Simulation summary

- Cu(111) on NaCl(110) (rock salt structure): r2SCAN+rVV10 with HSE06 band edges n-SBH 2.78 eV
- HfSiO₄/4H-SiC interface: r2SCAN with hybrid band edges (remark: a learned potential made the glass; this method failed a lab check: barrier for electrons) electron barrier height 1.561 eV
- Pt(111) in contact with ZrSiO₄(100): r2SCAN+rVV10 with HSE06 band edges n-SBH 2.79 eV
- Cmc21 MoP2(010) on Cmcm BaCu4S3(010): r2SCAN+rVV10 with HSE06 band edges (remark: this method failed a lab check: a barrier's change between two metals on one substrate) n-SBH 0.41 eV, p-SBH 0.46 eV
- RuB₂/Ga₂AsSb(110): r2SCAN with HSE06 band edges (remark: this method failed its lab check) n-SBH 0.08 eV, p-SBH 0.33 eV
- W/4H-SiC(0001̄): r2SCAN with HSE06 band edges (remark: this method failed its lab check) n-SBH 1.32 eV, p-SBH 1.82 eV [measured: W on SiC: Schottky barrier for holes 1.89 eV (p-type, CVD W); W on SiC (4H): Schottky barrier for electrons 1.17 eV (film, (0001) face, n-type, as deposited, I-V)]
- hexagonal PtSn(101̄0)/trigonal La₂O₃(0001) interface: r2SCAN+rVV10 with HSE06 band edges (remark: this method failed a lab check: a barrier's change between two metals on one substrate) n-SBH 2.37 eV, p-SBH 2.90 eV
- α2-Ti₃Al(0001)/fluorite CaF₂(111) interface: r2SCAN+rVV10 with HSE06 band edges (remark: this method failed a lab check: a barrier's change between two metals on one substrate) n-SBH 2.42 eV, p-SBH 7.08 eV
- amorphous Zn0.9Ga0.1O0.76N0.19 on GaN: r2SCAN with hybrid band edges (remark: a learned potential made the glass; this method failed a lab check: barrier for electrons) electron barrier height -0.812 eV
- WSi₂/CdS(0001): r2SCAN with HSE06 band edges (remark: this method failed a lab check: a barrier's change between two contacts on one III–V crystal; this method failed a lab check: a barrier's change between two nitrides or other such compounds on Si or Ge) n-SBH -0.07 eV, p-SBH 2.24 eV
- ZrSi on Ge(110): r2SCAN with HSE06 band edges n-SBH 0.46 eV, p-SBH 0.19 eV
- Hf₀.₇Ga₀.₃O₁.₁₃N₀.₄₈/GaN interface: r2SCAN with hybrid band edges (remark: a learned potential made the glass; this method failed a lab check: barrier for electrons) electron barrier height 1.214 eV
- Hf₅Si₃/Si(111), with Sn segregation: r2SCAN with HSE06 band edges (remark: this method failed its lab check) n-SBH 0.39 eV, p-SBH 0.72 eV
- PdS₂ monolayer supported on Rh(111): r2SCAN+rVV10 with HSE06 band edges (remark: the sheet didn't stay whole; this method failed a lab check: a barrier's change between two contacts, against spectra) n-SBH 0.745 eV, p-SBH 1.492 eV
- LaPd₃/diamond(111): r2SCAN with HSE06 band edges (remark: this method failed its lab check) n-SBH 3.82 eV, p-SBH 1.48 eV
- MoSi₂/BeTe(001): r2SCAN with HSE06 band edges (remark: this method failed a lab check: a barrier's change between two contacts on one III–V crystal; this method failed a lab check: a barrier's change between two nitrides or other such compounds on Si or Ge) n-SBH 2.16 eV, p-SBH 0.24 eV
- NiSb₂/O-terminated diamond(111): r2SCAN with HSE06 band edges (remark: this method failed its lab check) n-SBH 4.26 eV, p-SBH 1.03 eV
- Ni(001) in contact with Pb-terminated PbTiO₃(100): r2SCAN+rVV10 with HSE06 band edges n-SBH 1.28 eV
- amorphous Si0.6Mg0.4O1.16N0.29 on monolayer MoS2: r2SCAN with hybrid band edges (remark: a learned potential made the glass; this method failed its lab check) electron barrier height 2.401 eV, hole barrier height 1.954 eV
- WSi₂N₄ monolayer supported on Y(0001): r2SCAN+rVV10 with HSE06 band edges (remark: the sheet didn't stay whole; this method failed a lab check: a barrier's change between two contacts, against spectra) n-SBH 1.098 eV, p-SBH 1.596 eV
- Tm₀.₆B₀.₄O₁.₅/Si interface: r2SCAN with hybrid band edges (remark: a learned potential made the glass; this method failed its lab check; 4f levels left out) electron barrier height 2.362 eV, hole barrier height 3.362 eV
- Al_Si at the Ti₅Si₃(101̄1)/Si(001) interface, 1.69×10¹⁴/cm²: r2SCAN (remark: another sort of site lies lower; a nearly equal site gives another shift; an idealized interface; this method failed its lab check) n-type Schottky barrier height 0.50 eV, hole barrier height 0.28 eV
- TaV₂/GaP(001): r2SCAN with HSE06 band edges (remark: this method failed its lab check) n-SBH 1.30 eV, p-SBH 0.94 eV
- tetragonal NbP(101)/tetragonal InGaAs₂(100) [zincblende (110)] interface: r2SCAN+rVV10 with HSE06 band edges (remark: this method failed a lab check: a barrier's change between two metals on one substrate) n-SBH 0.06 eV, p-SBH 0.50 eV